{"formula": "Pr2CoTiO6", "sg": "P21/c", "xc": "r2SCAN+U shifted to the HSE06 gap", "remark": "4f levels left out", "threshold energy for direct absorption of 1 per micrometer [eV]": 3.96, "theoretical absorption edge offset above E_g [eV]": 0.19, "threshold energy for direct absorption of 10 per micrometer [eV]": 4.27, "direct absorption coefficient at 589 nm [per μm]": 0.00, "ideal solar cell efficiency for a 0.5 μm thick absorber with direct absorption only [%]": 0.0}